Simulation summary

CuCoS₂O₈ in P2₁/c, monoclinic / r2SCAN+U / maximum local spin magnetic moment μ_spin within a sphere 2.61 Bohr magnetons / mean spin-splitting energy over the uppermost 1 eV of the occupied bands 0.020 eV / mean spin-splitting energy over the first 1 eV of the unoccupied bands 0.002 eV / relative energy of the lowest-lying non-altermagnetic spin structure (lowest altermagnet taken as zero) 3.1 meV per magnetic atom
CdMn₂P₄O₁₄ in P1̄, triclinic / r2SCAN+U / maximum local spin magnetic moment μ_spin within a sphere 3.31 Bohr magnetons
TiVAl in P63/mmc / DFT (r2SCAN) / maximum local spin magnetic moment μ_spin within a sphere 1.83 Bohr magnetons
CuAcRbO₃ in C2/m, monoclinic / r2SCAN+U / maximum local spin magnetic moment μ_spin within a sphere 0.53 Bohr magnetons
Ga₄FeLa in Cmcm, orthorhombic / DFT (r2SCAN) / maximum local spin magnetic moment μ_spin within a sphere 2.37 Bohr magnetons
Ru₂CoSr₃O₉ in P3̄m1, trigonal / r2SCAN+U / maximum local spin magnetic moment μ_spin within a sphere 2.62 Bohr magnetons
K2NiF4-type MnSr₂O₄ / r2SCAN+U / maximum local spin magnetic moment μ_spin within a sphere 2.55 Bohr magnetons; vs expt.: ordered moment 2.42 μB (K2NiF4 type, for Mn, along c, neutron diffraction)
Ti₃Si in Cmcm, orthorhombic / DFT (r2SCAN) / maximum local spin magnetic moment μ_spin within a sphere 0.63 Bohr magnetons
Re₂CrO₈ in C2/m, monoclinic / r2SCAN+U+rVV10 / maximum local spin magnetic moment μ_spin within a sphere 2.84 Bohr magnetons
FeV₆Si in Pm3̄, cubic / DFT (r2SCAN) / maximum local spin magnetic moment μ_spin within a sphere 1.51 Bohr magnetons
CrV₁₅ in Cmmm, orthorhombic / DFT (r2SCAN) / maximum local spin magnetic moment μ_spin within a sphere 1.06 Bohr magnetons
EuMnOS in P63mc / DFT (r2SCAN) / maximum local spin magnetic moment μ_spin within a sphere 6.58 Bohr magnetons / relative energy of the lowest-lying non-altermagnetic spin structure (lowest altermagnet taken as zero) -38 meV per magnetic atom
Ru₂Sr₄O₉ in P321, trigonal / DFT (r2SCAN) / maximum local spin magnetic moment μ_spin within a sphere 1.42 Bohr magnetons / mean spin-splitting energy over the uppermost 1 eV of the occupied bands 0.004 eV / mean spin-splitting energy over the first 1 eV of the unoccupied bands 0.003 eV / relative energy of the lowest-lying non-altermagnetic spin structure (lowest altermagnet taken as zero) 5.5 meV per magnetic atom
MgCu₂O₄ in Cmcm, orthorhombic / DFT (r2SCAN) / maximum local spin magnetic moment μ_spin within a sphere 0.87 Bohr magnetons / relative energy of the lowest-lying non-altermagnetic spin structure (lowest altermagnet taken as zero) -180 meV per magnetic atom
RhRuMnHf in F4̄3m, cubic / DFT (r2SCAN) / maximum local spin magnetic moment μ_spin within a sphere 3.98 Bohr magnetons
Mn5Rh6Ga in Immm / DFT (r2SCAN) / maximum local spin magnetic moment μ_spin within a sphere 3.90 Bohr magnetons
CoYSr₂O₆ in I4/mmm, tetragonal / r2SCAN+U / maximum local spin magnetic moment μ_spin within a sphere 1.67 Bohr magnetons
Cr₃Hf₂Si in P6₃/mmc, hexagonal / DFT (r2SCAN) / maximum local spin magnetic moment μ_spin within a sphere 1.81 Bohr magnetons
PuAu2Si2 in I4/mmm / DFT (r2SCAN) / maximum local spin magnetic moment μ_spin within a sphere 5.13 Bohr magnetons
UCe₂Sr₃As₆ in C2/m, monoclinic / r2SCAN+rVV10 / maximum local spin magnetic moment μ_spin within a sphere 1.63 Bohr magnetons
Ru₃Fe in Pmm2, orthorhombic / DFT (r2SCAN) / maximum local spin magnetic moment μ_spin within a sphere 2.80 Bohr magnetons
Mn₂W in P6₃/mmc, hexagonal / DFT (r2SCAN) / maximum local spin magnetic moment μ_spin within a sphere 2.66 Bohr magnetons / relative energy of the lowest-lying non-altermagnetic spin structure (lowest altermagnet taken as zero) -61 meV per magnetic atom
low-temperature orthorhombic lanthanum cuprate / r2SCAN+U / maximum local spin magnetic moment μ_spin within a sphere 0.60 Bohr magnetons / mean spin-splitting energy over the uppermost 1 eV of the occupied bands 0.004 eV / mean spin-splitting energy over the first 1 eV of the unoccupied bands 0.00 eV / relative energy of the lowest-lying non-altermagnetic spin structure (lowest altermagnet taken as zero) 0.0 meV per magnetic atom; vs expt.: ordered moment 0.5 μB (for Cu, neutron diffraction)
MnZnN in Cm, monoclinic / DFT (r2SCAN) / maximum local spin magnetic moment μ_spin within a sphere 2.48 Bohr magnetons